First-principles data

formula & system & theory & remark & avg. ICOHP (Mo–S back bonds, intact), before modification, surface Mo binding 1 added Cl [eV] & back-bond strength as mean ICOHP after modification, intact Mo–S bonds of surface Mo bonded to 1 added Cl [eV] \\
\hline
monolayer MoS2, after replacing 5.7 S per nm² by Cl & 1.40 nm² cell & r2SCAN+rVV10 & a rebuilt layer, which a real surface needn't reach; from a provisional projection & -3.46 & -3.42 \\